formula	space group	case	method	electron mobility at 300 K (mean over directions) [cm²/(V s)]	electron mobility at 300 K (in the strained plane, on average) [cm²/(V s)]	electron mobility at 300 K (normal to the strained plane) [cm²/(V s)]	hole mobility at 300 K (mean over directions) [cm²/(V s)]	hole mobility at 300 K (in the strained plane, on average) [cm²/(V s)]	hole mobility at 300 K (normal to the strained plane) [cm²/(V s)]
MoN2	P-6m2	+1.5% biaxial strain in the (0001) plane	PBEsol on HSE06 bands + SOC	892.5	1062	553.1	2479	1697	4042